First-principles data

Q: What does RPBE//r2SCAN+rVV10 give for the reaction H(g) + SiH2Cl* → SiH2* + HCl(g) (abstraction by a radical) at a surface C atom on (000-1)-oriented 4H-SiC with an otherwise H-saturated surface (a neighbouring C bears H, 0.98 nm² cell) (remark: r2SCAN+rVV10 missed its lab check on barriers)?
A: The activation barrier (from the adsorbed state) is 0.33 eV, the transition-state energy (relative to the separated reactants) is 0.40 eV, the reverse barrier (from the adsorbed products) is 0.52 eV and the overall barrier (largest rise from any state to a later one, desorption included) is 0.40 eV.

Task: estimate the RPBE//r2SCAN+rVV10 result for the reaction GaCH3* → Ga* + CH3* (decomposition of an adsorbed fragment; the group's CH3 moves to a surface Ge atom that is two bonds from its site) bridging the two atoms of one dimer (Ge and Ge) on Ge-terminated Si(001)-(2×1), clean apart from the reaction site, with Ge as the top atomic layer (2.36 nm² cell) (remark: r2SCAN+rVV10 missed its lab check on barriers; the surface rearranged as it relaxed).
Answer: activation barrier (from the start of the path) 0.88 eV and reverse barrier 1.53 eV

Q: What does r2SCAN+rVV10 give for the reaction N-H* + HfCl4 → N-HfCl3* + HCl on θ-TaN(0001), with a full layer of NH in the places of the next N (0.89 nm² cell) (remark: this method missed its lab check on barriers; its electronic state is in doubt)?
A: The activation barrier (from the adsorbed state) is 0.44 eV and the transition-state energy (relative to the separated reactants) is -1.09 eV.

Q: What does r2SCAN+rVV10 give for the etch step (*Si)2(*SiH)SiH + H2O(g) + NH3(g) → (*Si)2(*SiH)Si(OH) + H2(g) + NH3(g) (H2O replacing H, with NH3 as the proton's relay) on Si(100)-(2×1) passivated with one H per dimer atom (two per dimer) (1.18 nm² cell) (remark: this method missed its lab check on barriers; the saddle may be that of another motion)?
A: The activation barrier (from the adsorbed state) is 0.66 eV, the transition-state energy (relative to the separated reactants) is -0.03 eV, the reverse barrier (from the adsorbed products) is 0.95 eV and the overall barrier (largest rise from any state to a later one, desorption included) is 0.66 eV.

Task: estimate the r2SCAN+rVV10 result for the etch step (*O)2SiF2 + CHF3(g) → (*O)SiF3 + *OCHF2 (CHF3 breaking the Si-O back bond) on F-covered SiO2(0001) (α-quartz, 9.7 F/nm²) (1.44 nm² cell) (remark: this method missed its lab check on barriers).
Answer: activation barrier (from the adsorbed state) 2.88 eV, transition-state energy (relative to the separated reactants) 2.65 eV, reverse barrier 1.59 eV and overall barrier (largest rise from any state to a later one) 2.88 eV

Task: estimate the optB88-vdW//r2SCAN+rVV10 result for the reaction aniline → C6H6N* + H* (by C-H scission, with the H going to the surface's O) on (110)-oriented W with a (2×1) superstructure of O in threefold hollows (one O per two surface W atoms) (1.13 nm² cell) (remark: r2SCAN+rVV10 missed its lab check on barriers).
Answer: activation barrier (from the adsorbed state) 1.31 eV and transition-state energy (relative to the separated reactants) 0.01 eV

Q: What does rev-vdW-DF2//r2SCAN+rVV10 give for the reaction W(CO)5* → W(CO)4* + CO* (further dissociation; following W(CO)6 → W(CO)5* + CO*; the grafted W is bonded to four Mo of the surface) on bare Mo(110) surface (1.12 nm² cell) (remark: not checked against measurements; the products lie above the transition state)?
A: The activation barrier (from an intermediate) is 0.45 eV and the overall barrier (largest rise from any state to a later one) is 0.49 eV.

Task: estimate the r2SCAN+rVV10 result for the reaction Mo(cht)(CO)3 → Mo(cht)(CO)2* + CO* (Mo(cht)(CO)3 = tricarbonyl(cycloheptatriene)molybdenum) on pristine Cu(111) (0.88 nm² cell) (remark: this method missed its lab check on barriers; a higher saddle may lie on the way; the adsorbed molecule has a nearly broken bond).
Answer: activation barrier (from the adsorbed state) 0.30 eV

Task: estimate the HSE06-D3(BJ)//r2SCAN+rVV10 result for the ligand transfer F* + BCl3 → Cl* + BFCl2, which hands Cl to a top Al atom (originally bonded to 3 O and 3 F; already with 1 Cl in place of as many F) on fluorinated α-Al2O3(0001), with 15.3 F per nm² (1.37 nm² cell) (remark: r2SCAN+rVV10 missed its lab check on barriers; a surface atom is also pulled from its site).
Answer: activation barrier (from the adsorbed state) 2.41 eV, transition-state energy (relative to the separated reactants) 2.00 eV and reverse barrier (from the adsorbed products) 0.19 eV

Q: What does RPBE//r2SCAN+rVV10 give for the ligand transfer F* + Al(CH3)3 → CH3* + AlF(CH3)2, which hands CH3 to a top Al atom (originally bonded to 5 F) on AlF3 in amorphous form (1.39 nm² cell) (remark: r2SCAN+rVV10 missed its lab check on barriers; a higher saddle may lie on the way; one site of one small amorphous model)?
A: The activation barrier (from the adsorbed state) is 0.20 eV, the transition-state energy (relative to the separated reactants) is 0.02 eV, the reverse barrier (from the adsorbed products) is 0.73 eV and the overall barrier (largest rise from any state to a later one, desorption included) is 0.46 eV.

Task: estimate the rev-vdW-DF2//r2SCAN+rVV10 result for the reaction Ti(NMe2)3* → Ti(NMe2)2* + NMe2* (further dissociation; following Ti(NMe2)4 → Ti(NMe2)3* + NMe2*; the grafted Ti is bonded to three Ru of the surface) on bare Ru(0001) surface (1.01 nm² cell) (remark: not checked against measurements).
Answer: activation barrier 0.65 eV and reverse barrier 0.09 eV

Q: What does HSE06-D3(BJ)//r2SCAN+rVV10 give for the reaction N-H* + Ru(acac)3 → N-Ru(acac)2* + Hacac (Ru(acac)3 = tris(acetylacetonato)ruthenium) on AlN(0001) with every outermost Al atom capped, 75% by NH2 and 25% by NH3 (1.00 nm² cell) (remark: r2SCAN+rVV10 missed its lab check on barriers; a higher saddle may lie on the way; crowded by its periodic images; the polar slab has an unscreened field)?
A: The activation barrier (from the adsorbed state) is 1.44 eV and the transition-state energy (relative to the separated reactants) is 0.50 eV.